Calculated properties

crystal & space group & system & functional & remark & result \\
\hline
pyrite-type SiP2 & Pa-3 & neutral B interstitial, 24-atom cell, P-rich & vdW-DF-cx & doubtful: it includes the strain energy of another functional's geometry & defect formation enthalpy ΔH_f 1.63 eV \\
indium pyrosilicate (In2Si2O7) & C2/m & (110) surface, thickness t = 15.6 Å & HSE06@PBE & - & electron affinity χ 4.47 eV \\